DFT results

According to r2SCAN+rVV10, P-6m2 NbN(10-10) on P21/c Pd7Se2(10-1) has an ideal work of separation (W$_{sep}$) of 1.98 J/m2, a shortest interatomic distance across the interface of 2.04 Å and a contact potential difference (CPD) of 0.43 eV.
According to r2SCAN+rVV10, tetragonal TaAs (103) on tetragonal ZnCN$_{2}$ (110) (remark: this method failed a lab check: work of separation) has an ideal work of separation (W$_{sep}$) of 0.49 J/m2.
At the r2SCAN+rVV10 level, a Re (0001) coating on Pd$_{2}$Si (11$\bar{2}$1) shows a separation work of 3.93 J/m2, an adhesion energy W$_{ad}$ (capped at twice the metal's surface energy) of 3.93 J/m2, a contact angle θ of 77 degrees and an equilibrium interfacial distance d$_{0}$ of 2.01 Å.
At the r2SCAN+rVV10 level, orthorhombic Ba$_{3}$P$_{4}$ (110) on tetragonal PrOCl (001) shows an ideal work of separation (W$_{sep}$) of 0.37 J/m2, a shortest interatomic distance across the interface of 3.05 Å and an interfacial dipole shift of -0.72 eV.
According to r2SCAN+rVV10, hexagonal CdSe (11$\bar{2}$0) on orthorhombic Pb$_{2}$OClF (001) has an ideal work of separation (W$_{sep}$) of 0.53 J/m2, a shortest interatomic distance across the interface of 2.27 Å and an interfacial dipole shift of 0.25 eV.
At the r2SCAN+rVV10 level, monoclinic Pt$_{3}$Si (11$\bar{1}$) on cubic CoSi$_{2}$ (111) shows an ideal work of separation (W$_{sep}$) of 3.32 J/m2, a shortest interatomic distance across the interface of 2.26 Å and a contact potential difference (CPD) of 0.14 eV.
According to r2SCAN+rVV10, an Au (111) coating on BaO-terminated BaSnO$_{3}$ (001) (remark: this method failed a lab check: a work of adhesion's change between two substrates) has a separation work of 0.66 J/m2, an adhesion energy W$_{ad}$ (capped at twice the metal's surface energy) of 0.66 J/m2 and a contact angle θ of 117 degrees.
According to r2SCAN+rVV10, P63/mmc InGaO3(10-12) on Fm-3m BaS(100) has an ideal work of separation (W$_{sep}$) of 0.76 J/m2, a shortest interatomic distance across the interface of 2.47 Å and an interfacial dipole shift of 1.27 eV.